formula & case & functional & remark & ε(+1/0) − E_VBM, 4H-SiC [eV] \\
\hline
Si vacancy with added H near the interface of nitrided SiO2 on 4H-SiC(11-20) & 2.2 Å from interface 1, 4H-SiC side & r2SCAN & one site in one model; one charge is only metastable; the passivant doesn't stay bonded at the defect; the defect moves or rebonds away from this site; includes a wider rearrangement of the stack; its depth differs with its charge; a broken-symmetry spin state; the same calculation in HSE06 missed its lab check & -0.09 \\